Crystal, Symmetry, Case, Theory, Remark, Result
"Cl-doped GaN (P63mc, 2.78% of N sites substituted, 1.2×10²¹ cm⁻³)", -, "non-SOC calculation, ordered array of neutral impurities, host at its undoped r2SCAN lattice constants", r2SCAN, not checked against measurements; the Fermi level is uncertain, Fermi level above the conduction band edge 1.744 eV
HfO2, Pca21, "Mg–Mg complex (Mg_Hf–Mg_Hf), charge -1, spin 1/2, about C1 symmetry, nucleus: Hf with 7 O at 2.04 to 2.30 Å, 2.3 Å from the atom with the most spin", r²SCAN on HSE06 geometries, this charge is never the stable one; the electron may be partly the host's own, net spin on the atom (in its Voronoi cell) -0.006 electrons
bare rutile TiO2(110), -, "ordered monolayer of the alcohol C12H26O (R-OH → RO* + H*, R = dodecyl, H* on a surface anion)", rev-vdW-DF2, "not checked against measurements; sensitive to the slab's thickness; a small difference, which magnifies errors; at one density or more, protons moved, so the layer isn't quite the equation's product", "reaction energy per added molecule (on going from 2.61 to 3.49 per nm², negative if favourable) -2.5 eV"
"near-interface Ge dangling bond (three O neighbours) with an extra F, GeO2 on Ge(111)", -, "5.9 Å deep in a-GeO2, measured from interface 2", HSE06, "one site in one model; its depth differs with its charge; the site was built around H, so may be tight; a lower structure may be missing; not checked against measurements", "passivation reaction energy (negative if exothermic) exchanging atoms with F2 molecules (Fermi level at mid-gap of Ge) -4.33 eV; passivation reaction energy (negative if exothermic) from HF, releasing 1/2 H2 (Fermi level at mid-gap of Ge) -1.43 eV"
Cu2O, Pn-3m, "Cl on O's site, net spin 0 μB at charge +1 and 1 μB at charge 0", DD-r²SCAN, it has rearranged away from the named sites; one charge is never the lowest (negative U); one vibration describes it poorly; from an extrapolated curve; such values missed their lab check, "Huang Rhys factor (charge 0, from the geometry of charge +1) 74"
RuCl4 adsorbed on Ru/Si-terminated CsCl-type RuSi(110) precovered with 16.5 Ru per nm², -, surface cell area 0.97 nm², r²SCAN+rVV10//rev-vdW-DF2, "the same calculation in rev-vdW-DF2 missed its lab check on clean surfaces; the program warned about an electronic state; an adsorbed state may be short-lived; it may split as it lands; may be bound too weakly, as this method favours another spin", adsorption energy (negative if bound) -7.88 eV; change in adsorption energy from the clean surface (positive if weaker) -3.28 eV
GaN(0001) covered with ¾ Cl per top-layer Ga, -, "one impact of a neutral 15 eV Ar atom, normal incidence, impact parameters 1.42 Å to Cl (1.8 Å above the surface) and 0.16 Å to Ga (0.1 Å below), slab at 0 K, depth measured from the topmost host atom, positive inward", r²SCAN molecular dynamics, "one trajectory, not a mean", kinetic energy of the slab (at 251.2 fs) 5.19 eV; kinetic energy of the slab (at 335.4 fs) 4.45 eV
(101) surface of α-cristobalite SiO2 with 4.9 Q³ silanols per nm², -, "reaction O-ZrI3* + H2O → O-ZrI2(OH)* + HI (co-reactant's ligand exchange; following O-H* + ZrI4 → O-ZrI3* + HI; the grafted Zr is bonded to one O and one OH of the surface), 1.63 nm² supercell", RPBE//r²SCAN+rVV10, not checked against measurements; includes a rearrangement of the surface, adsorption energy before reaction (negative if bound) -0.73 eV
TiAlN2, I41/amd, "V on Ti's site, an ordered alloy", r2SCAN, not checked against measurements, solution energy (against bulk V and bulk Ti) 0.94 eV
aqueous [Cr(C3H4N2)2(H2O)4]³⁺, -, "octahedral, quartet, ligand bound by 2 ring N, protonated at ring N ×2; ligand, in any protonation state: pyrazole", ωB97M-V/SMD//B3LYP-D4 with no outer waters, -, Wiberg bond order from Cr to the ligand's ring N 0.45; lowest Wiberg bond order from Cr to water 0.31; highest Wiberg bond order from Cr to water 0.36
perovskite BaZrO3 supercell of 8 formula units with 1 Ba replaced by La and another 1 by Na, -, "lowest-energy configuration found, zero stress, space group P-4m2, pseudocubic axes with a ≤ b ≤ c", PBEsol on r²SCAN+rVV10 geometries, not checked against measurements, mean Born effective charge of La along a 4.25 e; mean Born effective charge of La along b 4.25 e; mean Born effective charge of La along c 4.00 e; mean Born effective charge of Zr along a 6.10 e; mean Born effective charge of Zr along b 6.10 e; mean Born effective charge of Zr along c 5.87 e
diamond cubic Si, Fd-3m, "As on Si's site next to Zn on Si's site, net spin 1 μB at charge 0 and 0 μB at charge -1", r2SCAN, less sure for a partly filled level; depends on the cell's size; such values missed their lab check, "relaxation energy (charge 0, from the geometry of charge -1) 0.03 eV; Huang Rhys factor (charge 0, from the geometry of charge -1) 1.2; effective phonon energy (charge 0, along the 0/-1 configuration coordinate) 26 meV; relaxation energy (charge -1, from the geometry of charge 0) 0.04 eV; Huang Rhys factor (charge -1, from the geometry of charge 0) 1.4; effective phonon energy (charge -1, along the 0/-1 configuration coordinate) 29 meV"
gas-phase reaction Sr(NEt2)2 → Sr(NEt2) + NEt2, -, -, a collision-limit estimate on ωB97M-V//PBE0-D3(BJ), not checked against measurements, log10 of an upper bound on the high-pressure rate constant in s⁻¹ (400 °C) -1.8
a-Si3N4 with F and NH (rearranged structure), -, "one impact of a neutral 50 eV Ar atom, 30° from the surface normal, b = 0.63 Å from N (1.0 Å below top) and b = 1.27 Å from H (0.8 Å below top), T_slab = 0 K, at the peak-force instant of the projectile", r2SCAN, "not checked against measurements; one trajectory, not a mean; a learned potential made the glass", potential energy (relative to the slab at rest and the projectile far away) 13.98 eV
"In-Ga-Zn oxide (amorphous, 3:1:2 metal atomic ratio)", -, "In atom (bonded to 6 O; 3.81 Å from the defect) at interstitial H (charge +1; as a hydroxyl; nearest metals In at 2.5 Å, Ga at 2.5 Å, In at 2.6 Å, In at 2.7 Å and Zn at 2.8 Å)", r2SCAN, "not checked against measurements; a learned potential made the glass; without the cell's charged background, about 0.2 eV higher per unit of positive charge; with the core hole its sign may differ", initial-state In 1s binding-energy shift (relative to its element's mean in the defect-free film) 0.26 eV; initial-state In 1s binding-energy shift (relative to the same atom without the defect) -0.04 eV
reaction Rh(C2H4)2(acac)* → Rh(C2H4)(acac)* + C2H4* on Rh(111) precovered with 1.3 acac per nm², -, "1.57 nm² cell, acac: acetylacetonate", harmonic transition-state theory on RPBE//rev-vdW-DF2, "DFT didn't follow the whole path; may be too fast, as any rise to the separated fragments isn't counted", "log10 of the reaction probability per collision from the gas (300 °C, if the layer doesn't block it) -20.9"
"aqueous conversion of [Fe(C8H4O4)(H2O)4]⁺ (octahedral, sextet, ligand bound by 2 carboxyl O) to [Fe(C8H5O4)(OH)(H2O)3]⁺ (octahedral, sextet, ligand bound by 2 carboxyl O, protonated at carboxyl O)", -, "balanced by liquid water; ligand, in any protonation state: phthalate", ωB97M-V/SMD//B3LYP-D4 with no outer waters, not checked against measurements, standard Gibbs energy change at 25 °C 10.4 kJ/mol
CO on I/Mo(110) at an I precoverage of 6.2 atoms/nm², -, surface cell area 1.12 nm², rev-vdW-DF2, -, shortest bond from adsorbate C to surface Mo 2.01 Å; C-O bond length within the adsorbate 1.18 Å
α-Ge, -, "Al–Al complex (Al_Ge–Al_Ge), total magnetic moment 0 μB for q = 0 and 1 μB for q = -1", HSE06, the pair isn't bound at some charges; one charge would lose its carrier to a band; such values missed their lab check, emission width at 0 K (electron capture at charge 0) 0.13 eV
amorphous Ga-Zn oxide (Ga:Zn = 1:5), -, "Zn atom (bonded to 4 O at 1.99 to 2.02 Å), defect-free, quenched sample 4", r2SCAN, such values missed their lab check; a learned potential made the glass, quadrupole coupling C_Q of ⁶⁷Zn -8.0 MHz; field-gradient asymmetry η 0.68
wurtzite AlN, -, "Co at the Al position, charge 0, spin 2, about Cs symmetry, nucleus: N with 3 Al at 1.88 Å and 1 Co at 1.96 Å, 1.96 Å from the atom with the most spin", DD-PBE0 on HSE06 geometries, -, isotropic ¹⁴N hyperfine coupling a 5.91 MHz; axial ¹⁴N hyperfine coupling b (A∥ = a + 2b) 1.57 MHz; quadrupole coupling eQVzz/h of ¹⁴N 0.77 MHz; net spin on the atom (in its Voronoi cell) 0.187 electrons
amorphous Si:H at 10 at.% H concentration (cell composition H12Si108), -, "reaction Si-Si + HBr → Si-Br + H-Si of one molecule with one Si-Si bond, at the bond giving the lowest saddle point located", r²SCAN+rVV10, "barely checked against measurements; a learned potential made the glass; probably about 0.2 eV too low, to judge by coupled cluster on molecules; the molecule may have easier ways to react; the attacked bond doesn't fully break", activation barrier (from the molecule's lowest state beside the bond) 0.30 eV
antiparallel bilayer in AbC CbA stacking made of MgCl2 lying on HfS2, -, "site letters run upward, cations lowercase and anions uppercase, layers constrained to equal in-plane lattice constants", rev-vdW-DF2, not checked against measurements, energy relative to AbC AcB stacking 54.13 meV per unit cell; interlayer spacing between the facing atomic planes 3.589 Å; electrostatic potential step (vacuum above minus below) 102.0 mV
SiHCl3* dissociation to SiHCl2* and Cl* on the Co/Si-terminated CoSi(100) surface at a preadsorbed PF3 coverage of 4.3 nm⁻², -, surface cell area 1.17 nm², harmonic transition-state theory on RPBE//rev-vdW-DF2, the saddle has no imaginary mode on a rigid slab; an earlier saddle may be higher, "log10 of the backward rate constant in s⁻¹ (300 °C, per site at unit coverages) -6.4; log10 of the reaction probability per collision from the gas (300 °C, if the layer doesn't block it) -31.6"
ZrSiO4, I41/amd, interstitial Zn, HSE06, a lower state may be missing; this method missed its lab check on levels, zero phonon line (hole capture at charge +1) 5.08 eV; relaxation energy (hole capture at charge +1) 1.04 eV; mean phonon energy (hole capture at charge +1) 83 meV; classical barrier to nonradiative capture (hole capture at charge +1) 3.94 eV; emission peak if radiative (hole capture at charge +1) 4.04 eV; emission width at 300 K (hole capture at charge +1) 0.72 eV
"dangling bond on a Si atom bonded to three O atoms, near the interface of nitrided SiO2 on Si0.75Ge0.25(110) strained to Si", -, "6.1 Å into the amorphous SiO2 from interface 1, total charge 0, reaction: Si• + HF → Si-F + H", r²SCAN + harmonic transition-state theory, "one path at one site in one model; the released atom ends up bonded, not free; the reactants have a lower arrangement; only H's modes are counted; no tunnelling; not checked against measurements", "kinetic isotope effect on the forward rate, hydrogen over deuterium (at 125 °C) 4.1; kinetic isotope effect on the forward rate, hydrogen over deuterium (at 400 °C) 2.5"
a-GeSe2, -, "reaction Se-Se + H2S → Se-SH + H-Se of one molecule with one Se-Se bond, at one 2.36 Å bond picked as typical, with the attacked Se bonded to 1 Ge and 1 Se, and the leaving Se to 1 Se and 1 Ge at an angle of 101° to the bond, before the molecule comes", r²SCAN+rVV10, a learned potential made the glass, Bader charge of the attacked Se -0.23 e; Bader charge of the leaving Se -0.23 e
"In-Ga-Zn oxide (amorphous, 3:2:1 metal atomic ratio)", -, "O atom (bonded to 1 In and 2 Ga; 2.64 Å from the defect) at an O vacancy with one H 2.4 Å away (charge -1; as H on metal; the missing O was bonded to 1 In, 1 Ga and 2 Zn; the metals nearest to the vacant site are In at 1.7 Å, In at 1.9 Å, Ga at 2.5 Å, In at 2.5 Å and In at 3.4 Å)", r2SCAN, "such values missed their lab check; a learned potential made the glass; it may ionize in a larger cell; metals trap two of the electrons, and in HSE06 such forms are almost never as stable as charge +1", quadrupole coupling C_Q of ¹⁷O -5.93 MHz; field-gradient asymmetry η 0.80
shorted capacitor of wurtzite Al0.67Sc0.33N (0001) on Mo(110) and under Ru(0001), -, "8 cation planes thick, ordered alloy with zigzag chains of the rarer cation, bcc Mo and hcp Ru strained to fit the film, abrupt single-domain model", r²SCAN+rVV10, "not checked against measurements; such voltages were far off in lab checks, mostly with the wrong sign", "built-in voltage (top electron barrier minus bottom, at zero displacement field) 0.37 V"
Os, P63/mmc, Y solute, optB86b-vdW on r²SCAN geometries, the same calculation in r2SCAN missed its lab check on differences between solutes, "equilibrium activation energy of diffusion by vacancies, from its most stable site 5.38 eV"
OH-terminated β-Ga2O3(010) with 5.8 terminal OH/nm² plus 5.8 bridging OH/nm², -, "reaction O-GaEt2* + O3 → O-GaEt(CH2CH2-OOOH)* (oxidant's insertion; following O-H* + GaEt3 → O-GaEt2* + C2H6; the grafted Ga is bonded to one O and one OH of the surface), 1.37 nm² surface cell", r²SCAN+rVV10, not checked against measurements, "reaction energy (from the separated reactants to the product) -2.21 eV; reaction energy (from the separated reactants to the product, at the best site found) -2.82 eV"
Ru(0001) surface with a (2×2) overlayer of O in hcp hollows at 0.25 ML coverage, -, "band of the symmetric Si-C stretch of CH3 bonded to Si (one mode per cell) at the reacting site after the step SiMe3(NMe2) → SiMe3* + NMe2*, cell area 1.0 nm²", r²SCAN+rVV10, such values missed their lab check in r2SCAN+rVV10; the product may have lower forms, harmonic wavenumber 624 cm-1; harmonic wavenumber with D in place of H 554 cm-1